DFT results

| formula | symmetry | system | functional | surface energy σ [J m⁻²] |
|---|---|---|---|---|
| ErAuAl | #62 | (001) face, terminated by Er over Au | r2SCAN | 1.55 |